{"compound": "K6TlP3", "space_group": "P1, triclinic", "method": "r²SCAN+rVV10", "crystallographic density D_x [g/cm3]": 2.77, "cohesive energy (E_coh) [eV atom⁻¹]": 2.23}
{"compound": "ditantalum silicide", "space_group": "I4/mcm, tetragonal", "system": "without spin polarization", "method": "PBE", "crystallographic density D_x [g/cm3]": 13.29, "cohesive energy (E_coh) [eV atom⁻¹]": 7.50, "DOS at the Fermi level [per eV per atom]": 0.52, "measured": "Ta2Si (tetragonal, I4/mcm): density = 13.54 g/cm³ (theoretical density)"}
{"compound": "TlPrTe2", "space_group": "R-3m, rhombohedral", "method": "PBE", "crystallographic density D_x [g/cm3]": 6.63, "energy above the convex hull of competing phases [meV/atom]": -42, "measured": "density = 6.76 g/cm³ (α-NaFeO2 type, X-ray density)"}
{"compound": "α-cadmium chromate", "method": "PBE", "crystallographic density D_x [g/cm3]": 4.19, "energy above the convex hull of competing phases [meV/atom]": -162, "cohesive energy (E_coh) [eV atom⁻¹]": 4.50, "measured": "density = 4.5 g/cm³ (orthorhombic, 298 K)"}
{"compound": "NaCrH4", "space_group": "P21, monoclinic", "method": "r2SCAN", "crystallographic density D_x [g/cm3]": 2.23, "energy above the convex hull of competing phases [meV/atom]": 64, "cohesive energy (E_coh) [eV atom⁻¹]": 2.40}
{"compound": "LiMn2Ge", "space_group": "Fm-3m", "method": "r2SCAN", "crystallographic density D_x [g/cm3]": 5.63, "cohesive energy (E_coh) [eV atom⁻¹]": 3.15, "DOS at the Fermi level [per eV per atom]": 0.32}
{"compound": "NaBiO2", "space_group": "C2/c", "method": "PBE", "crystallographic density D_x [g/cm3]": 6.78, "energy above the convex hull of competing phases [meV/atom]": -17, "cohesive energy (E_coh) [eV atom⁻¹]": 3.82}
{"compound": "Ag5Fe3Al2S10", "space_group": "C2, monoclinic", "method": "r2SCAN", "crystallographic density D_x [g/cm3]": 4.27, "energy above the convex hull of competing phases [meV/atom]": 19, "cohesive energy (E_coh) [eV atom⁻¹]": 3.86}
{"compound": "LiMn3O6", "space_group": "P1, triclinic", "method": "r²SCAN+U", "crystallographic density D_x [g/cm3]": 4.71, "energy above the convex hull of competing phases [meV/atom]": 20}
{"compound": "CsFeSiO4", "space_group": "Cc", "method": "r2SCAN", "crystallographic density D_x [g/cm3]": 3.86, "cohesive energy (E_coh) [eV atom⁻¹]": 5.43}
{"compound": "Ra2BaCl6", "space_group": "P-62m, hexagonal", "method": "r²SCAN+rVV10", "crystallographic density D_x [g/cm3]": 4.91, "energy above the convex hull of competing phases [meV/atom]": -3, "cohesive energy (E_coh) [eV atom⁻¹]": 4.49}
{"compound": "cubic Laves phase GdMn2", "method": "r²SCAN+rVV10", "crystallographic density D_x [g/cm3]": 7.34, "energy above the convex hull of competing phases [meV/atom]": 47, "cohesive energy (E_coh) [eV atom⁻¹]": 3.76, "DOS at the Fermi level [per eV per atom]": 0.80}
{"compound": "K2MnO3", "space_group": "Cmcm, orthorhombic", "method": "r²SCAN+U", "crystallographic density D_x [g/cm3]": 3.31, "measured": "K2MnO3 (phase not stated): density = 3.071 g/cm³ (298 K)"}
{"compound": "NiCuAl2", "space_group": "Cmmm", "method": "r2SCAN", "crystallographic density D_x [g/cm3]": 5.96, "energy above the convex hull of competing phases [meV/atom]": 19, "cohesive energy (E_coh) [eV atom⁻¹]": 4.40, "DOS at the Fermi level [per eV per atom]": 0.22}
{"compound": "spinel LiCrGeO4", "space_group": "Imma, orthorhombic", "method": "r2SCAN", "crystallographic density D_x [g/cm3]": 4.89, "energy above the convex hull of competing phases [meV/atom]": 29, "cohesive energy (E_coh) [eV atom⁻¹]": 5.08, "measured": "LiCrGeO4 (spinel, Fd-3m): density = 4.72 g/cm³ (X-ray density)"}
{"compound": "Na3ScBr6", "space_group": "P21/c", "method": "r²SCAN+rVV10", "crystallographic density D_x [g/cm3]": 3.63, "energy above the convex hull of competing phases [meV/atom]": 14, "cohesive energy (E_coh) [eV atom⁻¹]": 3.50}
{"compound": "Ga3O3(PO4)", "space_group": "R3m", "method": "r2SCAN", "crystallographic density D_x [g/cm3]": 4.81, "energy above the convex hull of competing phases [meV/atom]": -2, "cohesive energy (E_coh) [eV atom⁻¹]": 5.10, "measured": "density = 4.807 g/cm³ (single crystal, 293 K, X-ray density, single-crystal XRD)"}
{"compound": "KNiBr3", "space_group": "Pnma, orthorhombic", "method": "r²SCAN+rVV10", "crystallographic density D_x [g/cm3]": 4.40, "energy above the convex hull of competing phases [meV/atom]": 53, "cohesive energy (E_coh) [eV atom⁻¹]": 3.21}
{"compound": "K4Li3As7Te7O42", "space_group": "P312, trigonal", "method": "r²SCAN+rVV10", "crystallographic density D_x [g/cm3]": 4.65, "energy above the convex hull of competing phases [meV/atom]": 0}
{"compound": "Lu2Ni6Zn11", "space_group": "R32, rhombohedral", "method": "r2SCAN", "crystallographic density D_x [g/cm3]": 8.98, "energy above the convex hull of competing phases [meV/atom]": 29, "cohesive energy (E_coh) [eV atom⁻¹]": 3.08, "DOS at the Fermi level [per eV per atom]": 0.60}
{"compound": "CrWO4", "space_group": "C2/m, monoclinic", "method": "PBE", "crystallographic density D_x [g/cm3]": 7.80, "energy above the convex hull of competing phases [meV/atom]": 7, "cohesive energy (E_coh) [eV atom⁻¹]": 6.21}
{"compound": "Ac2Pt2Bi", "space_group": "P4/mbm", "method": "PBE", "crystallographic density D_x [g/cm3]": 12.50, "energy above the convex hull of competing phases [meV/atom]": -15, "cohesive energy (E_coh) [eV atom⁻¹]": 5.23, "DOS at the Fermi level [per eV per atom]": 0.62}
{"compound": "ScZrGe", "space_group": "I4/mmm, tetragonal", "method": "r2SCAN", "crystallographic density D_x [g/cm3]": 5.62, "energy above the convex hull of competing phases [meV/atom]": 85, "cohesive energy (E_coh) [eV atom⁻¹]": 5.26, "DOS at the Fermi level [per eV per atom]": 0.86}
{"compound": "RbMoAs", "space_group": "P63/m, hexagonal", "method": "r2SCAN", "crystallographic density D_x [g/cm3]": 4.68, "cohesive energy (E_coh) [eV atom⁻¹]": 3.43, "DOS at the Fermi level [per eV per atom]": 0.00}
{"compound": "Gd2Pt2Zn", "space_group": "Cmmm, orthorhombic", "method": "r2SCAN", "crystallographic density D_x [g/cm3]": 11.49, "energy above the convex hull of competing phases [meV/atom]": 111, "cohesive energy (E_coh) [eV atom⁻¹]": 5.17, "DOS at the Fermi level [per eV per atom]": 0.60}
{"compound": "Cs2CdFeO4", "space_group": "I-4, tetragonal", "method": "r²SCAN+U", "crystallographic density D_x [g/cm3]": 5.35, "energy above the convex hull of competing phases [meV/atom]": 65}
{"compound": "CdI2-type zirconium diselenide", "method": "r²SCAN+D4", "crystallographic density D_x [g/cm3]": 5.29, "energy above the convex hull of competing phases [meV/atom]": -134, "measured": "density = 5.48 g/cm³ (hexagonal)"}
{"compound": "RuO2", "space_group": "P42/mnm", "method": "r²SCAN+rVV10", "crystallographic density D_x [g/cm3]": 7.08, "energy above the convex hull of competing phases [meV/atom]": -207, "cohesive energy (E_coh) [eV atom⁻¹]": 5.37, "DOS at the Fermi level [per eV per atom]": 0.38, "measured": "density = 7.05 g/cm³, cohesive energy = 5.02 eV per atom (heats of formation)"}
{"compound": "Rb7V2F11", "space_group": "I4/mmm, tetragonal", "method": "r2SCAN", "crystallographic density D_x [g/cm3]": 3.99, "energy above the convex hull of competing phases [meV/atom]": 11, "cohesive energy (E_coh) [eV atom⁻¹]": 4.20}
{"compound": "YRhGa", "space_group": "Pnma, orthorhombic", "method": "r2SCAN", "crystallographic density D_x [g/cm3]": 7.69, "cohesive energy (E_coh) [eV atom⁻¹]": 5.08, "DOS at the Fermi level [per eV per atom]": 0.57}
{"compound": "CsCrBr2Cl", "space_group": "P4/mmm, tetragonal", "method": "r²SCAN+rVV10", "crystallographic density D_x [g/cm3]": 4.50, "cohesive energy (E_coh) [eV atom⁻¹]": 3.36, "DOS at the Fermi level [per eV per atom]": 0.177}
{"compound": "Sr(OH)2·H2O", "space_group": "Imm2, orthorhombic", "method": "r²SCAN+rVV10", "crystallographic density D_x [g/cm3]": 3.22, "energy above the convex hull of competing phases [meV/atom]": 47, "cohesive energy (E_coh) [eV atom⁻¹]": 4.11}